reaction PtCl2(CO)2* + Si* → PtCl(CO)2* + SiCl* on Si-terminated PtSi(011) (axes b < a < c)
functional: rev-vdW-DF2
remark: the saddle has no imaginary mode on a rigid slab
breaking Pt-Cl bond distance at the TS: 2.37 angstrom
r(Cl···Si) of the newly forming bond in the transition structure: 3.01 angstrom
net QTAIM charge on the adsorbate in the transition state: -1.40 e
ΔE_ZPE‡ for the forward reaction: 0.00 eV